Computed values

| Crystal | Symmetry | Case | expt. | Functional | Remark | Defect formation energy [eV] |
|---|---|---|---|---|---|---|
| W2MoGe2Si4 | Cm | neutral Si vacancy (next to 2 Ge, 3 Si and 5 W), 27-atom cell, from the pure elements | - | r²SCAN+SOC | doubtful: it includes the strain energy of another functional's geometry | 2.5 |
| monoclinic magnesium cadmium mercury telluride (Mg2CdHgTe4) | Pm | neutral antisite Te on the Hg sublattice, 32-atom supercell, elemental reference states | - | PET-OMat-S (machine-learned potential) | - | 1.5 |
| hexagonal hafnium tungsten nitride (HfWN2) | P-6m2 | neutral W vacancy defect, 36-atom supercell, elemental reference states | - | DFT (PBE) | - | -0.8 |
| HfZr3O8 | Amm2 | neutral Zr vacancy (site 1 of 2), 24-atom cell, from the pure elements | - | DFT-LDA | doubtful: it includes the strain energy of another functional's geometry | 17.8 |
| ScInN2 | P4/mmm | neutral Sc vacancy, 32-atom cell, from the pure elements | - | DFT (PBE) | - | 8.5 |
| cuprite Cu2O | - | neutral O self-interstitial, supercell size: 24 atoms, chemical potential limit: O-rich | - | PBEsol+D3(BJ) | doubtful: it includes the strain energy of another functional's geometry | -0.3 |
| cubic Ca3AsCl3 | Pm-3m | neutral antisite Cl on the As sublattice, 28-atom supercell, elemental reference states | - | MACE-MPA-0 (machine-learned potential) | - | 0.2 |
| Hf3ZrS5Se3 | Pm | neutral S vacancy (site 2 of 5), 24-atom cell, from the pure elements | - | MACE-MPA-0+D3(BJ) (machine-learned potential) | - | 3.9 |
| cubic Y-Al compound YAl2 | Fd-3m | neutral interstitial O atom, supercell size: 48 atoms, chemical potential limit: Y-rich | - | r²SCAN+D3(BJ)-ATM | - | -3.8 |
| ε-Fe2N-type W2C | - | neutral W self-interstitial, supercell size: 27 atoms, chemical potential limit: C-rich | - | DFT (PBE) | doubtful: it includes the strain energy of another functional's geometry | 7.0 |
| orthorhombic strontium tin sulfide (Sr2SnS4) | Ama2 | neutral S vacancy defect (3-fold site), 28-atom supercell, elemental reference states | - | DFT (PBEsol) | - | 1.5 |
| trigonal zirconium titanium nitride (ZrTi2N3) | P-3m1 | neutral N self-interstitial, 24-atom supercell, elemental reference states | - | SevenNet-0 (machine-learned potential) | - | 2.5 |
| tetragonal Bi2O2Te | I4/mmm | neutral Bi vacancy defect, 25-atom supercell, elemental reference states | - | DFT-LDA | - | 3.2 |
| hcp Al | P63/mmc | neutral Al vacancy, 36-atom cell, from the pure elements | Al (phase not stated): vacancy formation energy = 0.66 eV (monovacancy enthalpy, suggested value) | PBE+D3(BJ) | doubtful: it includes the strain energy of another functional's geometry | 0.8 |
| CdHgSe2 | P1 | neutral Se vacancy (site 4 of 6), 24-atom cell, from the pure elements | - | r²SCAN+D4 | doubtful: it includes the strain energy of another functional's geometry | 1.7 |
| rhombohedral Al4As2SbP | R3m | neutral As vacancy defect (site 1 of 2), 32-atom supercell, elemental reference states | - | DFT (r2SCAN) | doubtful: it includes the strain energy of another functional's geometry | 4.3 |
| Ga5InN6 | P3m1 | neutral N vacancy (site 5 of 6), 48-atom cell, from the pure elements | - | PET-OMat-S (machine-learned potential) | - | 2.7 |
| natisite-type Li2TiSiO5 | - | neutral antisite Li on the Ti sublattice, 36-atom supercell, elemental reference states | - | BLYP | doubtful: it includes the strain energy of another functional's geometry | 10.2 |
| tetragonal calcium fluoride (CaF2) | I4/mmm | neutral F self-interstitial, (001) biaxial strain ε = +1.5%, 24-atom cell, Ca-rich limit | - | MACE-MPA-0+D3(BJ) (machine-learned potential) | - | 5.5 |
| α-B | R-3m | neutral Li interstitial, 48-atom cell, from the pure elements | - | SCAN | doubtful: it includes the strain energy of another functional's geometry | 0.9 |
| WMoTe4 | P-6m2 | neutral Te vacancy (next to 3 Mo), 24-atom cell, from the pure elements | - | PET-MAD-S 1.6 (machine-learned potential) | doubtful: it includes the strain energy of another functional's geometry | 2.6 |
| W4S7Se | P3m1 | neutral S vacancy (site 1 of 7), 48-atom cell, from the pure elements | - | PET-OMat-S+D3(BJ) (machine-learned potential) | - | 3.6 |
| monoclinic scandium aluminum nitride (Sc2AlN3) | C2/m | neutral N vacancy defect (site 2 of 4), 24-atom supercell, elemental reference states | - | RPBE | doubtful: it includes the strain energy of another functional's geometry | 2.6 |
| tetragonal Ti-Nb-Cu-Al compound TiNbCuAl5 | P4/mmm | neutral antisite Nb on the Ti sublattice, 32-atom supercell, elemental reference states | - | DFT (r2SCAN) | - | 0.0 |